DFT results

r²SCAN+rVV10 gives an NbOI2-type monolayer of NbOFCl (Cl and F on alternate bridges, with the metals paired across Cl) (relaxed from a polar start) (remark: this method missed its lab check; another form is lower than the polar one) a polar metal displacement d_M along the metal–oxygen chain of 0.104 Å.